Calculated properties

r²SCAN gives Y3Co3Ga8 (Immm) a density of states at the Fermi energy of 0.31 per eV per atom.